Computed values

moly disilicide (I4/mmm), single additional Ga atom, having replaced one Si by kick-out, that Si pushed off its site by DFT-r2SCAN → atomic magnetic moment of gallium 0 μ_B, relaxation volume 21.1 Å3, shortest Ga-Si interatomic distance 2.48 Å, shortest Ga-Mo interatomic distance 2.59 Å
Hf0.5Zr0.5O2/SiO2/Si(001), Hf atom (bonded to 1 H at 2.00 Å and 6 O at 2.06 to 2.28 Å; bonded to the added H; 4.8 Å into the amorphous Hf0.5Zr0.5O2 from the SiO2/Hf0.5Zr0.5O2 interface nearest the channel's upper face) at interstitial H (charge -1; 4.4 Å into the amorphous Hf0.5Zr0.5O2 from the SiO2/Hf0.5Zr0.5O2 interface nearest the channel's lower face) in a stack by PBEsol ΔSCF on HSE06 geometries (remark: atoms' shifts narrowly missed their lab check; one small model of the interface; includes a wider rearrangement of the stack; a final state kept from drawing electrons into an empty level; the frozen core made Hf's shifts 21% too large in test molecules) → total minus initial-state Hf 4f BE shift, both measured from the mean line inside the amorphous Hf0.5Zr0.5O2 with the defect absent -0.08 eV
Al7BN8 (Cm), zinc in an interstitial position (Zn_i), alloy with ordered site occupancies by DFT-r2SCAN (remark: the spin is unsure; a lower state may be missing; the guest may have taken a host atom's site) → number of singly occupied orbitals in the 0 charge state 0.0
wet-etch step in which aqueous OH⁻ breaks the Al-Sb bond of the AlSb cluster model AlCl2(H2O)-SbH2, hydrolysis in 1 M etchant with 3 extra explicit solvent waters by ωB97M-V/C-PCM//B3LYP-D4 (remark: this method missed its lab check; includes the metal's uptake of water; the metal may hold too few waters) → Gibbs free energy of the reactant complex relative to the separated reactants at 25 °C -97.0 kJ/mol, Gibbs free energy of the 1st TS referenced to reactants at infinite separation, Al–Sb bond cleavage, T = 25 °C -88.3 kJ/mol, G(INT) − G(separated reactants), bond broken, no new non-aqua group on the metal, 25 °C -106.5 kJ/mol, ΔG of TS2 vs. separated reactants (H transfer, 25 °C) -99.7 kJ/mol, relative Gibbs energy of the post-reaction complex (25 °C, separated reactants as zero) -165.0 kJ/mol